Simulation summary

CH3CCH(ads) → CH2CCH(ads) + H(ads) on the Cu(111) surface; r²SCAN+rVV10//rev-vdW-DF2 (remark: not checked against measurements); reaction energy at infinite separation of the adsorbed species: 0.66 eV
AlCl3 adsorbed on monolayer MoSe2 (freestanding), coverage 0.66 per nm², intact; RPBE-D3//r²SCAN+rVV10 (remark: not checked against measurements); adsorption energy E_ads, with ½ E(Al2Cl6) as the adsorbate reference: -0.28 eV
uncovered TiN(100) vs. amorphous Si3N4 functionalized with NH2 at 4.3/nm² and NH at 4.3/nm², initial uptake of bis(cyclopentadienyl)ruthenium after the inhibitor 3-hexyne (100 Pa; a full layer wherever it stays), precursor at 10 Pa; transition-state theory on r²SCAN+rVV10 (no better than guessing on published processes) (remark: this method missed its lab check on sticking probabilities; first steps on ideal surfaces, not a film's selectivity; one patch of a glass that a learned potential made; the slab has a lower form; this approach missed its lab check on selectivity; uptake on TiN(100) is rough); lg of the uptake rate on TiN(100) relative to that on Si3N4, at 150 °C: -4.3; lg of the uptake rate on TiN(100) relative to that on Si3N4, at 250 °C: -3.3; lg of the uptake rate on TiN(100) relative to that on Si3N4, at 350 °C: -2.6
Si3N4 (silicon nitride) in No. 176, β-Si3N4-type structure, in tension along [2-1-10], other stresses relaxed; r2SCAN; lateral strain in the [0001] direction at 23.8% elongation: -0.6 %; lateral strain in the [0001] direction at 25% elongation: -0.6 %
acid-hydrolytic rupture of the Si–N linkage of Si(NH2)F2-NH2 (a molecular model of silicon nitride) by H3O⁺ in aqueous media, 3 further explicit waters, etchant at 1 mol/L, associative path; ωB97M-V/SMD//B3LYP-D4 (remark: this method missed its lab check); Gibbs free energy of TS4 (Si–O bond formation) relative to the separated reactants at 25 °C: -49.6 kJ mol⁻¹; relative free energy ΔG of the adduct IM5 at 25 °C (separated reactants taken as zero): -76.5 kJ mol⁻¹; Gibbs energy of the fifth transition state relative to the separated reactants (Si-N breaks and H transfer, 25 °C): -18.0 kJ/mol; free energy of the product complex with respect to the isolated reactants at 25 °C: -112.4 kJ mol⁻¹
RuF3* ⟶ RuF2* + F* dissociation on the mixed Ru/Si-terminated (110) facet of RuSi (CsCl type); harmonic transition-state theory on optB88-vdW//rev-vdW-DF2 (remark: the same calculation in rev-vdW-DF2 missed its lab check on barriers); log10 of the rate constant of the forward reaction in s⁻¹ at 200 °C: 11.1; log10 of the rate constant of the forward reaction in s⁻¹ at 300 °C: 11.5; log10 of the rate constant of the forward reaction in s⁻¹ at 400 °C: 11.8; log₁₀(k_−1/s⁻¹), reverse step, per site with θ = 1 for each reacting adsorbate, T = 300 °C: 6.3
Nb (niobium metal) in No. 229, In_Nb at the unstable stacking fault along the 1/2[1-11] slip path on (110); r2SCAN (remark: not checked against measurements); ΔE_seg (site adjacent to the fault plane, nearest position, negative = segregation favored): 0.089 eV; change in fault energy per 1% of sites, estimated for a dilute random solid solution: 15.1 mJ/m²
the reaction Al(Me-amd)(CH3)2* → Al(CH3)2* + Me-amd* on Al/Ni-terminated NiAl(110), Me-amd: N,N'-dimethylacetamidinate; harmonic transition-state theory on rev-vdW-DF2 (remark: this method missed its lab check on barriers); log10 of the rate constant of the forward reaction in s⁻¹ at 200 °C: 10.2; log10 of the rate constant of the forward reaction in s⁻¹ at 300 °C: 10.8; log10 of the rate constant of the forward reaction in s⁻¹ at 400 °C: 11.2; log₁₀(k_−1/s⁻¹), reverse step, per site with θ = 1 for each reacting adsorbate, T = 300 °C: 9.6; log10 of the reactive sticking coefficient at 300 °C: 0.0
Si (silicon), substitutional tellurium dopant paired with a silicon vacancy, charge +1, spin 1/2, about Cs symmetry, nucleus: Si with 3 Si at 2.34 Å, with the most spin; HSE06; net spin within the atom's Voronoi cell: 0.535 electrons; s-projected spin magnetization within the atom's PAW sphere: 0.035 electrons; l = 1 component of the spin population in the atom's PAW sphere: 0.178 electrons; d-projected spin magnetization within the atom's PAW sphere: -0.001 electrons
surface reaction SiF4(ads) → SiF3(ads) + F(ads) on C49-TiSi2(021) with Si termination (lattice parameters a < c < b); rev-vdW-DF2 (remark: DFT didn't follow the whole path); F-Si separation at the saddle point for the dissociating bond: 1.73 angstrom; imaginary frequency of the transition state (magnitude, rigid slab): 58 1/cm; transition-state net Bader charge of the adsorbate: -0.42 e; zero-point energy correction to the forward activation energy: -0.03 eV
amorphous oxide of In and Ga in the atomic ratio 1:1, O atom (bonded to 2 In and 1 Ga; to 2 In and 2 Ga without the defect; 2.64 Å from the defect) at an O vacancy (charge 0; the missing O was bonded to 4 In; nearest metals In at 1.7 Å, In at 2.1 Å, In at 2.5 Å, In at 2.6 Å and Ga at 3.8 Å); LAK on r²SCAN geometries (remark: such values missed their lab check; a learned potential made the glass; includes a lasting rearrangement of the glass; the sign means little, as η is near 1); ¹⁷O quadrupolar coupling constant C_Q: -1.27 MHz
aqueous conversion of [Cu(NO3)2(H2O)2]⁻ (tetrahedral, singlet, ligand bound by 2 O) to [Cu(NO3)2]⁻ (linear, singlet, ligand bound by 2 O), balanced by liquid water; ligand, in any protonation state: nitrate; ωB97M-V/SMD//B3LYP-D4 with no outer waters (remark: not checked against measurements); standard free energy change ΔG° at 25 °C: -13.1 kJ mol⁻¹